Computed values

Q: What does PBEsol on r2SCAN geometries give for substitutional bismuth on the nitrogen site in WN (Pm-3m) (remark: not checked against measurements)?
A: The solution energy (against bulk Bi and N2) is 9.33 eV.

Task: estimate the optB86b-vdW on r2SCAN geometries result for interstitial tin in NbN (P-6m2) (remark: not checked against measurements; it pushes an atom of N off its site).
Answer: solution energy (against bulk Sn) 13.66 eV

Q: What does DD-PBE0 on r2SCAN geometries give for La interstitial in a-ZrSiO4 (total charge +2, E_F halfway between the band edges, sample mean over cells with the metal at each cell's lowest-energy site) (remark: not checked against measurements; a learned potential made the glass; charge or spin leaves the guest in some cells)?
A: The solution energy (against a free La atom) is -8.91 eV.

Task: estimate the rev-vdW-DF2 on r2SCAN+rVV10 geometries result for one H2 molecule in Zr2Al2O7 in non-crystalline form (lowest-energy solute site in one amorphous cell, centred 2.57 Å from the nearest atom of the solute-free host, minimum solute–host separation r(H–O) = 2.24 Å) (remark: not checked against measurements; a learned potential made the glass; for the intact gas, which may also react with the glass).
Answer: solution energy (from the free gas, negative if bound) 0.10 eV

Q: What does PBEsol on r2SCAN geometries give for Al on Ta's site in TaN (P-62m) (the lowest of the inequivalent sites) (remark: not checked against measurements; may not be converged with the cell's size)?
A: The solution energy (against bulk Al and bulk Ta) is 1.36 eV.

Task: estimate the PBEsol on r2SCAN geometries result for a single Ni impurity in porous organosilicate glass (SiCOH) with methyl groups numbering two-thirds of the Si atoms (total charge -1, E_F halfway between the band edges, sample mean over cells with the metal at each cell's lowest-energy site) (remark: not checked against measurements; the glass is a bond-switching model; an electronic state is unsure).
Answer: solution energy (against bulk Ni) 5.42 eV and solution energy (against a free Ni atom) -0.04 eV

Task: estimate the PBEsol on r2SCAN geometries result for substitutional rhodium on the niobium site in NbSi2 (P6_222) (chemical-potential range limited by precipitation of the pure elements or by vacancies forming spontaneously, without other compounds as competing phases) (remark: not checked against measurements).
Answer: solution energy (Nb-rich, Rh from bulk Rh) 0.93 eV and solution energy (Si-rich, Rh from bulk Rh) -1.05 eV

Task: estimate the RPBE on r2SCAN geometries result for substitutional iridium on the carbon site in MoC (P-6m2) (chemical-potential range limited by precipitation of the pure elements or by vacancies forming spontaneously, without other compounds as competing phases) (remark: not checked against measurements; may not be converged with the cell's size).
Answer: solution energy (Mo-rich, Ir from bulk Ir) 6.19 eV and solution energy (C-rich, Ir from bulk Ir) 6.56 eV

Task: estimate the RPBE on r2SCAN geometries result for Hf interstitial in a-Ru46W28N26 (atom relaxed after insertion at the largest voids, unweighted mean over sites) (remark: not checked against measurements; a learned potential made the glass).
Answer: solution energy (against bulk Hf) -1.59 eV

Task: estimate the PBEsol on rescaled r2SCAN geometries result for P bound to the C vacancy in AlTi2C (P6_3/mmc) (P uptake from PH3 with H2 evolution, at a site bordered by 6 Ti, counting the cost of creating the vacancy by moving one C to its elemental phase) (remark: not checked against measurements).
Answer: solution energy (without zero-point energy) 0.89 eV and solution energy (with zero-point energy from r2SCAN) 0.74 eV

Q: What does r2SCAN+rVV10 on rescaled r2SCAN geometries give for B trapped at a vacancy of Mo in MoSi2 (I4/mmm) (B next to 4 Si and 3 Mo, including the vacancy's formation, B taken from α-rhombohedral B, removed Mo referred to the pure element) (remark: not checked against measurements; vacancy energies converge slowly with the cell's size in this crystal)?
A: The solution energy (without zero-point energy) is 5.51 eV.

Q: What does PBEsol on rescaled r2SCAN geometries give for interstitial carbon in Ta4N5 (I4/m) (most stable configuration, 1 N neighboring C, off-lattice host N, C chemical potential from CH4 (reactant) and H2 (product)) (remark: not checked against measurements)?
A: The solution energy (without zero-point energy) is 4.70 eV and the solution energy (with zero-point energy from r2SCAN) is 4.19 eV.

Q: What does PBEsol on r2SCAN geometries give for Mn on Al's site in Ni2Al3 (P-3m1) (the lowest of the inequivalent sites, rich limits set by the pure elements or spontaneous vacancies, ignoring other compounds) (remark: not checked against measurements)?
A: The solution energy (Ni-rich, Mn from bulk Mn) is 0.60 eV and the solution energy (Al-rich, Mn from bulk Mn) is 1.64 eV.

Q: What does RPBE on r2SCAN geometries give for interstitial vanadium in Nb2N (P-31m) (remark: not checked against measurements; it pushes an atom of N off its site)?
A: The solution energy (against bulk V) is 5.64 eV.

Q: What does r2SCAN give for substitutional yttrium on the nickel site in NiSi2 (Fm-3m) (chemical-potential range limited by precipitation of the pure elements or by vacancies forming spontaneously, without other compounds as competing phases) (remark: not checked against measurements)?
A: The solution energy (Ni-rich, Y from bulk Y) is 4.32 eV and the solution energy (Si-rich, Y from bulk Y) is 3.98 eV.

Task: estimate the PBEsol on r2SCAN geometries result for Ge on Sc's site in ScAl (Pm-3m) (rich limits set by the pure elements or spontaneous vacancies, ignoring other compounds) (remark: not checked against measurements).
Answer: solution energy (Sc-rich, Ge from bulk Ge) 1.28 eV and solution energy (Al-rich, Ge from bulk Ge) 0.34 eV